First-principles data

[ωB97M-V//r2SCAN+rVV10] a-HfO2 slab with 6.7 surface OH per nm², reaction O-H* + Hf(NMe2)4 → O-Hf(NMe2)3* + HNMe2 (Hf(NMe2)4 = tetrakis(dimethylamido)hafnium) at a full inhibitor layer of (dimethylamino)dimethyl(3,3,3-trifluoropropyl)silane (bound by SiMe2(C2H4CF3)(NMe2) + H* → SiC5H10F3* + C2H7N; 1.7 per nm²), A = 1.19 nm² per cell (remark: not checked against measurements; a surface atom is drawn up, over an unknown barrier; one patch of a glass that a learned potential made; the top may be a constrained point on the way into the layer): transition-state energy (relative to the separated reactants) = 0.19 eV, shift of the transition-state energy by the inhibitor (inhibited less uninhibited surface, each at its best site) = 2.32 eV
[optB88-vdW//r2SCAN+rVV10] clean Cu(111) surface, reaction HfCp(NMe2)3 → C11H22HfN3* + H* (by C-H scission; HfCp(NMe2)3 = (cyclopentadienyl)tris(dimethylamido)hafnium) at a full inhibitor layer of octylphosphonic acid (bound by OctPO3H2 → PC8H18O3* + ½ H2; 5.4 per nm²), less one molecule per cell,, A = 1.48 nm² per cell (remark: not checked against measurements; a surface atom is drawn up, over an unknown barrier; from a constrained structure, not a true saddle; its electronic state is in doubt; the reference layer relaxed to a lower form): transition-state energy (relative to the separated reactants) = 3.82 eV, activation barrier (from the adsorbed state) = 4.64 eV, shift of the transition-state energy by the inhibitor (inhibited less uninhibited surface, each at its best site) = 4.35 eV
[rev-vdW-DF2//r2SCAN+rVV10] (111)-oriented TiN terminated by a full monolayer of fluorine instead of the next plane of nitrogen, reaction F* + MoOCl4 → Cl* + MoOFCl3, A = 0.93 nm² per cell (remark: r2SCAN+rVV10 missed its lab check on barriers; a lower path may exist; a structure isn't fully relaxed; its electronic state is in doubt; other bonds change too; the path was followed in a higher electronic state; the saddle may be that of another motion): transition-state energy (relative to the separated reactants) = -0.09 eV, largest barrier from a minimum on the path itself = 0.32 eV
[rev-vdW-DF2//r2SCAN+rVV10] clean Ru(0001) surface, reaction Ru(tmm)(CO)3 → Ru(tmm)(CO)2* + CO* (Ru(tmm)(CO)3 = tricarbonyl(trimethylenemethane)ruthenium) at a full inhibitor layer of (3-aminopropyl)triethoxysilane (bound by APTES → SiC9H22NO3* + ½ H2; 1.3 per nm²), A = 1.57 nm² per cell (remark: not checked against measurements; the inhibitors move aside, over an unknown barrier; the top may be a constrained point on the way into the layer): transition-state energy (relative to the separated reactants) = -0.02 eV, shift of the transition-state energy by the inhibitor (inhibited less uninhibited surface, each at its best site) = 3.31 eV
[optB88-vdW//r2SCAN+rVV10] bare W(110), reaction Hf(NMe2)4 → C8H23HfN4* + H* (by C-H scission; Hf(NMe2)4 = tetrakis(dimethylamido)hafnium) at a full inhibitor layer of benzoic acid (bound by PhCOOH → C7H5O2* + ½ H2; 2.0 per nm²), less one molecule per cell,, 1.48 nm² cell (remark: not checked against measurements): transition-state energy (relative to the separated reactants) = -1.34 eV, activation barrier (from the adsorbed state) = 0.34 eV, shift of the transition-state energy by the inhibitor (inhibited less uninhibited surface, each at its best site) = 1.58 eV, reaction energy (from the separated reactants to the adsorbed products) = -1.83 eV